We ran HSE06//r2SCAN+rVV10 on Cl-passivated Si(111) (one Cl per top Si atom) in which 5.2 Cl/nm² have been swapped for F (1.15 nm² cell) (remark: r2SCAN+rVV10 missed its lab check on level shifts) and found that its highest occupied level of the slab's upper half (relative to vacuum) is -6.74 eV and its lowest unoccupied level of the slab's upper half (relative to vacuum) is -5.12 eV.
We ran r2SCAN+rVV10 on initially bare Si0.5Ge0.5(100), with buckled dimers (p(2×2)), after adsorbing 3.3 HCl per nm² (1.23 nm² cell) (remark: one random arrangement of the alloy; this method missed its lab check on level shifts) and found that its highest occupied level of the slab's upper half (relative to vacuum) is -5.68 eV and its lowest unoccupied level of the slab's upper half (relative to vacuum) is -4.29 eV.
When the InP(110) surface carrying 16.3 adsorbed chlorine atoms per nm², with no adsorbates beforehand (1.47 nm² cell) is calculated with HSE06//r2SCAN+rVV10 (remark: a rebuilt layer, which a real surface needn't reach; r2SCAN+rVV10 missed its lab check on level shifts), the highest occupied level of the slab's upper half (relative to vacuum) is -6.92 eV and the lowest unoccupied level of the slab's upper half (relative to vacuum) is -5.42 eV.
When AlN(10-10), with one OH on each top Al and one H on each top N, after replacing 2.2 OH per nm² by Cl (0.93 nm² cell) is calculated with HSE06//r2SCAN+rVV10 (remark: the starting surface has a lower form), the highest occupied level of the slab's upper half (relative to vacuum) is -8.14 eV and the lowest unoccupied level of the slab's upper half (relative to vacuum) is -2.25 eV.
We ran HSE06//r2SCAN+rVV10 on the reconstructed clean β-Ga2O3(010) surface after adsorption of 14.6 H/nm² (1.37 nm² cell) (remark: a rebuilt layer, which a real surface needn't reach) and found that its highest occupied level of the slab's upper half (relative to vacuum) is -7.27 eV and its lowest unoccupied level of the slab's upper half (relative to vacuum) is -1.52 eV.
We ran HSE06//r2SCAN+rVV10 on a rearranged form of amorphous SiO2 with OH, after replacing 0.7 OH per nm² by Cl (1.45 nm² cell) (remark: one patch of a glass that a learned potential made) and found that its highest occupied level of the slab's upper half (relative to vacuum) is -9.01 eV and its lowest unoccupied level of the slab's upper half (relative to vacuum) is -1.53 eV.
We ran HSE06//r2SCAN+rVV10 on InGaZnO4 (amorphous, OH-terminated, rearranged) with Cl substituted for OH at an areal density of 3.4 nm⁻² (1.16 nm² cell) (remark: a rebuilt layer, which a real surface needn't reach; one patch of a glass that a learned potential made) and found that its highest occupied level of the slab's upper half (relative to vacuum) is -7.92 eV and its lowest unoccupied level of the slab's upper half (relative to vacuum) is -4.65 eV.
When the initially bare rutile TiO2(110) surface at HCl coverage of 7.8 nm⁻² (1.15 nm² cell) is calculated with r2SCAN+rVV10 (remark: a rebuilt layer, which a real surface needn't reach; sensitive to the slab's thickness), the highest occupied level of the slab's upper half (relative to vacuum) is -8.25 eV and the lowest unoccupied level of the slab's upper half (relative to vacuum) is -6.36 eV.
When hydroxylated (001)-oriented monoclinic HfO2 with 7.6 bridging OH nm⁻², plus 7.6 adsorbed HCl nm⁻² (1.05 nm² cell) is calculated with r2SCAN+rVV10, the highest occupied level of the slab's upper half (relative to vacuum) is -8.01 eV and the lowest unoccupied level of the slab's upper half (relative to vacuum) is -3.67 eV.
When Al2O3 (amorphous, OH-terminated, rearranged) with Br substituted for OH at an areal density of 3.6 nm⁻² (1.11 nm² cell) is calculated with r2SCAN+rVV10 (remark: a rebuilt layer, which a real surface needn't reach; one patch of a glass that a learned potential made), the highest occupied level of the slab's upper half (relative to vacuum) is -7.23 eV and the lowest unoccupied level of the slab's upper half (relative to vacuum) is -3.07 eV.
When β-Si3N4(0001) with 6.0 OH and 6.0 NH per nm², after replacing 4.0 OH per nm² by F (1.50 nm² cell) is calculated with r2SCAN+rVV10 (remark: the starting surface has a lower form), the highest occupied level of the slab's upper half (relative to vacuum) is -6.41 eV and the lowest unoccupied level of the slab's upper half (relative to vacuum) is -1.07 eV.
We ran r2SCAN+rVV10 on hydroxylated bixbyite In2O3(111), with 3.4 bridging OH per nm², after replacing 0.6 OH per nm² by F (1.78 nm² cell) and found that its highest occupied level of the slab's upper half (relative to vacuum) is -6.02 eV and its lowest unoccupied level of the slab's upper half (relative to vacuum) is -4.25 eV.
We ran r2SCAN+rVV10 on 4H-SiC(0001), with one H on each top Si atom, after adsorbing 4.1 HF per nm² (0.98 nm² cell) (remark: a rebuilt layer, which a real surface needn't reach; on the hexagonally stacked one of this polytype's two terraces; this method missed its lab check on level shifts) and found that its highest occupied level of the slab's upper half (relative to vacuum) is -6.76 eV and its lowest unoccupied level of the slab's upper half (relative to vacuum) is -3.75 eV.
We ran r2SCAN+rVV10 on fluorine-modified α-MoO3(010) (3.1 O/nm² of the bare surface replaced, each by 2 F) (1.29 nm² cell) (remark: a rebuilt layer, which a real surface needn't reach; the slab may be too thin) and found that its highest occupied level of the slab's upper half (relative to vacuum) is -8.99 eV and its lowest unoccupied level of the slab's upper half (relative to vacuum) is -6.60 eV.
When the (0001) surface of GaN, three quarters of its topmost gallium atoms capped by OH and the remainder by H2O, after exchanging 1.0 OH per square nanometer for fluorine (1.05 nm² cell) is calculated with r2SCAN+rVV10 (remark: the polar slab has an unscreened field; the starting surface has a lower form), the highest occupied level of the slab's upper half (relative to vacuum) is -6.70 eV and the lowest unoccupied level of the slab's upper half (relative to vacuum) is -3.22 eV.
When fluorinated wurtzite ZnO(0001), with 5.6 bridging F per nm², after replacing 5.5 O per nm² by 2 F each (1.08 nm² cell) is calculated with HSE06//r2SCAN+rVV10 (remark: the polar slab has an unscreened field), the highest occupied level of the slab's upper half (relative to vacuum) is -8.81 eV and the lowest unoccupied level of the slab's upper half (relative to vacuum) is -4.56 eV.